Calculated properties

## In3GaSe2S2 (Cm)
r²SCAN+D3(BJ) results
cell length a: 11.26 Å
lattice constant b: 3.912 Å
c lattice constant: 9.572 Å

## Au4GaSnSb2(100) slab (I4/mmm), d_slab = 11.2 Å
HISS results
work function φ: 4.63 eV

## La2SeS3 (Pc)
HSE results
average Se nearest-neighbor distance: 2.274 Å
average S nearest-neighbor distance: 2.693 Å

## TlInSe(100) slab (C2/m), d_slab = 16.2 Å
LDA results
work function φ: 3.52 eV

## Ta2Pt2AlIn (P-4m2)
PET-OMat-S (machine-learned potential) results
mean atomic volume: 19.5 Å3/atom

## Ti6Ir7Al16 (Fm-3m), Ga substituting for Al (13-fold site), 1 in 16
LDA results
remark: doubtful
DOS near EF (about ±0.4 eV): 0.530 states/eV per atom

## Bi3TeS3 (Cm)
rev-vdW-DF2 results
calculated bandgap energy: 0.00 eV

## Pt3Cu4Pb (P-1)
HSE results
DOS near EF (about ±0.4 eV): 0.232 states/eV per atom